When Cu6Sn [P3] is calculated with r²SCAN, the theoretical energy gap is 0.00 eV.